Within HSE06, an added C atom (bonded to 3 C at 1.47 to 1.51 Å; 0.9 Å into the 4H-SiC from the interface) at interstitial C (charge +1; spin moment 1 μB; 0.9 Å into the 4H-SiC from the interface) in a stack of SiO2 on 4H-SiC(1-100) (remark: one small model of the interface; includes a wider rearrangement of the stack; atoms move off their sites) is found to have a carbon partial atomic charge (IAO scheme, ground state) of 0.19 e.